Within r2SCAN, an O atom (bonded to 2 In, 1 Ga and 1 Zn; 3.56 Å from the defect) at an O vacancy (charge +2; the missing O was bonded to 3 In and 1 Ga; nearest metals In at 1.7 Å, Ga at 2.5 Å, In at 2.5 Å, In at 2.6 Å and Zn at 3.0 Å) in low-density amorphous InGaZnO4 (5.53 g/cm³) (remark: not checked against measurements; a learned potential made the glass; includes a lasting rearrangement of the glass; without the cell's charged background, about 0.2 eV higher per unit of positive charge; with the core hole its sign may differ) is found to have an O 1s binding energy shift without final-state effects, relative to the O average in the defect-free film of 0.10 eV and an O 1s binding energy shift without final-state effects, relative to the same atom in the absence of the defect of -0.22 eV.

Within r2SCAN on HSE06 geometries, interstitial gold in low quartz (SiO2) (charge +2, spin 1/2, about C2 symmetry, nucleus: O with 2 Si at 1.64 to 1.66 Å, 2.47 Å from the atom with the most spin, mean of 2 alike) is found to have a net unpaired spin inside the atomic Voronoi polyhedron of 0.084 electrons.